1. gaseous ScCl(NHtBu), name: (tert-butylamido)chloroscandium: ωB97M-V//ωB97X-D3(BJ) (remark: not checked against measurements) adiabatic electron affinity (anion optimises to a rearranged structure) 1.02 eV
2. gaseous ZrH, name: zirconium monohydride: CCSD(T)//ωB97X-D3(BJ) (remark: a ground state's spin is unsure) adiabatic electron affinity 0.94 eV
3. gaseous Fe(C6H6)(C4H6), name: (benzene)(butadiene)iron: ωB97M-V//ωB97X-D3(BJ) (remark: not checked against measurements; the double hybrid and the other functionals disagree; the ion is at best metastable) adiabatic electron affinity 0.00 eV
4. gaseous NiO2, name: nickel dioxide: PBE0-D3(BJ)//ωB97X-D3(BJ) (remark: a ground state's spin is unsure) adiabatic electron affinity 3.20 eV
5. gaseous PtHMe(cod), name: (1,5-cyclooctadiene)hydrido(methyl)platinum: r2SCAN-D4//ωB97X-D3(BJ) (remark: not checked against measurements; the ion is at best metastable; a dipole-bound anion wouldn't show in this basis) adiabatic electron affinity 0.01 eV
6. gaseous GaH(hmds), name: (bis(trimethylsilyl)amido)hydridogallium: ωB97M-V//ωB97X-D3(BJ) (remark: not checked against measurements) adiabatic electron affinity 1.74 eV
7. gaseous BMe2(CH2Ph), name: (benzyl)dimethylborane: r2SCAN-D4//ωB97X-D3(BJ) (remark: not checked against measurements; the ion is at best metastable) adiabatic electron affinity (anion optimises to a rearranged structure) -0.27 eV, VDE of the anion after isomerisation 0.61 eV
8. gaseous Fe(acac)3, name: tris(acetylacetonato)iron: r2SCAN-D4//ωB97X-D3(BJ) adiabatic electron affinity 1.48 eV